- BaSr2Ca3Mg6 [C2/m]: optB88-vdW (remark: doubtful: it includes the strain energy of another functional's geometry) ΔH_mix relative to BaCaMg2 (P4/mmm) and SrCaMg2 (P4/mmm) 1.681 meV per atom